r2SCAN meta-GGA gives Ba₄CoFeN₄ (P1̄) a total magnetic moment per atom of 0.00 Bohr magnetons per atom.
r2SCAN meta-GGA gives ScCo₃B₂ (P6/mmm) a bulk modulus of 226 GPa.
r2SCAN meta-GGA predicts that Na₃Li₂Fe₃Zr₂Ti₂O₁₅ (P321) has a net magnetization μ₀M with unconstrained spin directions of 0.00 T and a net magnetic moment per magnetic atom with unconstrained spin directions of 0.00 Bohr magnetons.
G0W0 from HSE06 with spin-orbit coupling predicts that Sb₂Te₂S (R3̄m) has an E_inv (G0W0, negative for inverted bands) of 0.26 eV and a G0W0 class margin of 0.26 eV.